At the PBEsol+D3(BJ) level, RbKBa4Bi2O10 (C2/m) (remark: doubtful: it includes the strain energy of another functional's geometry) shows a KBa2BiO5–RbBa2BiO5 mixing energy (Immm endmembers as reference) of -0.225 meV per atom.